DFT results

According to PET-OMat-S (machine-learned potential), neutral Sc on the Ge site in ScZn2Ge [P4/mmm, No. 123] (32-site supercell, all Δμ = 0 relative to the elemental phases) has a formation energy of 1.46 eV.
According to HSE06+D3, a 2D form of Si2Te2I [P-1, No. 2] (4-layer slab) has a computed smallest direct gap of 2.458 eV.
At the r²SCAN level, a neutral vacant P site (site 3 of 4) in In2AlP2As [Cm, No. 8] (36-atom supercell) shows a mean outward shift of the defect site's first shell of neighbours of -0.118 Å and a largest shift of a host atom of 0.565 Å.
According to vdW-DF3-opt1, CrB-type ScSi [Cmcm] has a density of states within about 0.4 eV of the Fermi level of 0.529 states/eV per atom.
At the LDA level, Bi incorporated on the Te sublattice (site 1 of 3) in In8Te3Se4S [Pm, No. 6] (substituted fraction x = 1/6) shows a computed gap between filled and empty levels of 0.000 eV.
According to r²SCAN, Sr6V4AsO15 [R3m, No. 160] has a largest spin moment on one atom of 0.361 μB.
At the HSE06 level, a neutral vacant Ga site (next to 3 As and 1 Sb) in InGa2As2Sb [Cm, No. 8] (36-atom supercell) shows a computed widest gap near the Fermi level of 0.528 eV and a computed gap between filled and empty levels of 0.000 eV.
At the PBEsol level, Ti3Co4Zn [R-3m] shows a density of states within about 0.4 eV of the Fermi level of 0.756 states/eV per atom, a spin polarisation near the Fermi level of 23.69 % and a largest spin moment on one atom of 0.603 μB.
At the r²SCAN+rVV10 level, Hf6C3N2O [C2/m] shows a formation energy of -1.76 eV/atom.
At the MACE-MPA-0 (machine-learned potential) level, pretulite (scandium phosphate) shows a formation energy of -3.07 eV/atom.
At the HSE06 level, Sn incorporated on the Ge sublattice (site 2 of 3) in La2Pd3ZnGe4 [C222, No. 21] (substituted fraction x = 1/12) shows a density of states within about 0.4 eV of the Fermi level of 0.329 states/eV per atom.
According to optB86b-vdW, the (100) surface of NbRu5 [Cmmm, No. 65] (7.6 Å thin film) (remark: doubtful: the average over energy may be far from the value at the Fermi level itself, and can even change the other way) has a density of states within about 0.2 eV of the Fermi level of 1.427 states/eV per atom.
According to HISS, MoSi2-type Ti2Pd [I4/mmm, No. 139] has a density of states within about 0.4 eV of the Fermi level of 0.495 states/eV per atom.
According to r²SCAN, the (100) surface of CsAg3Se2 [C2/m, No. 12] (22.8 Å thin film) has a computed band gap of 0.38 eV.
According to PBEsol, LaCoBC [P4/nmm, No. 129] (remark: without LO-TO splitting) has a highest zone-center phonon frequency of 936 cm-1.
According to r²SCAN, B incorporated on the Se sublattice in rock salt scandium monoselenide (substituted fraction x = 1/16) has a lattice constant a of 5.443 Å, a mean distance from the doped site to its 6 nearest neighbours of 2.394 Å and a change in volume per atom of -1.009 %.
At the LDA level, P incorporated on the S sublattice (site 3 of 3) in TiSnS2Se2 [Cm, No. 8] (substituted fraction x = 1/12) shows a density of states within about 0.4 eV of the Fermi level of 0.297 states/eV per atom.
At the PBEsol level, the (110) surface of CrTi2Te4 [C2/m, No. 12] (3.6 Å thin film) shows a density of states within about 0.2 eV of the Fermi level of 0.938 states/eV per atom, a spin polarisation near the Fermi level of 95.36 % and a largest spin moment on one atom of 3.835 μB.
According to PBEsol+SOC, Ba incorporated on the Sr sublattice in ordered Sr0.5Ca0.5N2 [C2, No. 5] (substituted fraction x = 1/4) has a density of states within about 0.4 eV of the Fermi level of 0.447 states/eV per atom.
At the HSE06 level, Br incorporated on the O sublattice (next to 4 La) in lanthanum zirconate pyrochlore (substituted fraction x = 1/28) shows a lattice constant a of 10.96 Å, a mean distance from the doped site to its 4 nearest neighbours of 2.794 Å and a change in volume per atom of 5.064 %.
At the HSE06 level, CsNa2CuO2 [Fmmm, No. 69] shows a volume of 18.0 Å³/atom.
At the MACE-MPA-0 (machine-learned potential) level, V5RuFe4 [P4/mmm, No. 123] shows a formation energy of -0.14 eV/atom.
According to PBEsol+D3, a neutral vacant As site (site 3 of 4) in Ga2AlPAs2 [C2, No. 5] (48-site supercell, all Δμ = 0 relative to the elemental phases) (remark: doubtful: it includes the strain energy of another functional's geometry) has a formation energy of 3.53 eV.
According to HSE06, a thin film exposing the (10-10) face of Fe3Ga (thickness ≈ 13 Å, Ni substituted for the outermost Fe) has a net magnetic moment of 1.90 μB/atom.
At the r²SCAN level, Ti4SnC2Se [P-6m2, No. 187] shows a lattice constant a of 3.215 Å and a lattice constant c of 12.67 Å.
At the PBEsol+D3(BJ) level, the (10-10) surface of NaSrBi [P-62m, No. 189] (14.4 Å thin film) shows an ionization energy of 2.98 eV.
According to LDA, neutral Sb on the Cd site in BaCaCdSb2 [Cmc21, No. 36] (30-atom supercell) (remark: doubtful: the moment doesn't fit the electron count, so bands are partly filled on this k-mesh) has a net spin moment of the cell of 0.658 μB and a largest spin moment on one atom of 0.069 μB.
At the PBEsol level, the (100) surface of Ti2Ni2Sn [P42/mnm, No. 136] (13.5 Å thin film) shows a surface energy of 2.14 J/m2.
At the r²SCAN+D3(BJ)-ATM level, Mg3La4Y [P4/mmm, No. 123] shows a density of states within about 0.4 eV of the Fermi level of 1.129 states/eV per atom.
At the HISS level, Zn incorporated on the Ag sublattice (next to 3 Ag, 12 Au and 1 Sr) in SrAu8Ag3 [Cm, No. 8] (substituted fraction x = 1/9) shows a density of states within about 0.4 eV of the Fermi level of 0.213 states/eV per atom.
According to PBEsol, Fe5Pt4Pd [P4/mmm, No. 123] has an elastic constant C13 of 170.2 GPa, an elastic constant C33 of 336.3 GPa, an elastic constant C44 of 130.5 GPa, a largest spin moment on one atom of 2.935 μB, a Poisson's ratio (Hill average) of 0.294 and a longitudinal speed of sound in a polycrystal of 5.059 km/s.
According to PBEsol, Ti2Sn [I4/mmm, No. 139] has a density of states within about 0.2 eV of the Fermi level of 1.066 states/eV per atom and a mean Fermi velocity of 1.877 10⁵ m/s.